First-principles data

Within r2SCAN on HSE06 geometries, the (B_Si–Ge_Si) defect complex in α-quartz SiO2 (charge +1, spin 1, about C1 symmetry, nucleus: O with 1 B at 1.46 Å and 1 Si at 1.69 Å, with the most spin) (remark: HSE06, which gave the structure, may spread the hole too far) is found to have a CQ(¹⁷O) of 8.56 MHz and an integrated spin magnetization in the atom's Voronoi volume of 0.482 electrons.